Simulation summary

| formula | symmetry | theory | result |
|---|---|---|---|
| Al1 Fe1 Ni1 Zr1 | F-43m | r²SCAN | unscreened free-electron (Drude) plasma energy 3.31 eV; first (lowest) plasmon energy 15.98 eV; total solar absorptance of an opaque surface 47 %; light transmittance τv of a 10 nm layer 28 %; ⟨ε2^inter⟩ (800–2500 nm) 31 |
| Ca2 Ge4 Ni1 Zn3 | P-4m2 | r²SCAN | unscreened free-electron (Drude) plasma energy 4.87 eV; lowest of the three principal unscreened plasma energies 3.71 eV; first (lowest) plasmon energy 14.37 eV; total solar absorptance of an opaque surface 39 %; light transmittance τv of a 10 nm layer 28 %; width of the hyperbolic frequency range 0.38 eV |